Simulation summary

cubic ZnTe, interstitial Mn (Mn(i)) by r2SCAN+rVV10 (remark: a lower state may be missing; the guest may have taken a host atom's site) -> number of unpaired electrons in the +1 charge state 4, number of unpaired electrons in the 0 charge state 5, m_loc(Mn), q = +1, PAW-sphere projection 4.03 μB, m_loc(Mn), q = 0, PAW-sphere projection 4.17 μB
InAlP2 (space group P-4m2), Sn on Al's site by DFT-r2SCAN -> number of unpaired electrons in the +1 charge state 0.0, number of unpaired electrons in the 0 charge state 1
c-BN, interstitial Ag (Ag(i)) by DFT-r2SCAN (remark: the spin is unsure; a lower state may be missing; the guest may have taken a host atom's site) -> number of unpaired electrons in the +1 charge state 0.0, number of unpaired electrons in the -1 charge state 0.0
rhombohedral Bi2Se3 (space group R-3m), Nb on Bi's site by r2SCAN+rVV10 (remark: the spin is unsure) -> number of unpaired electrons in the +2 charge state 0.0, number of unpaired electrons in the +1 charge state 1, m_loc(Nb), q = +1, PAW-sphere projection 0.75 μB
α-quartz GeO2, Mn at the Ge position (Mn(Ge)) by DFT-r2SCAN -> number of unpaired electrons in the +2 charge state 1, number of unpaired electrons in the +1 charge state 2, number of unpaired electrons in the 0 charge state 3, number of unpaired electrons in the -1 charge state 4, m_loc(Mn), q = +2, PAW-sphere projection 0.98 μB, m_loc(Mn), q = +1, PAW-sphere projection 1.70 μB